First-principles data

Crystal, System, Functional, Remark, "Calculated gap of the thin slab with its surface states (after the step, with any gaseous product gone) [eV]", "Highest occupied level of the slab (after the step, with any gaseous product gone, relative to vacuum) [eV]", "Lowest unoccupied level of the slab (after the step, with any gaseous product gone, relative to vacuum) [eV]"
"a-Si3N4 (NH2 areal density = 4.3 nm⁻², NH areal density = 4.3 nm⁻²)", "etch step (*N)3SiF + HF(g) + HF(g) → (*N)2SiF2 + *NH + HF(g) (HF breaking the Si-N back bond, with a second HF as the proton's relay), central Si with r(Si–F) = 1.61 Å and r(Si–N) = 1.74, 1.74, 1.75 Å before reaction, scissile bond 1.74 Å, A_cell = 1.16 nm²", HSE06-D3(BJ)//r2SCAN+rVV10, "its edge-sharing tetrahedra may be unusually reactive; one patch of a glass that a learned potential made; one site of one small amorphous model; the surface is metastable, as it has a lower form", 4.71, -5.54, -0.82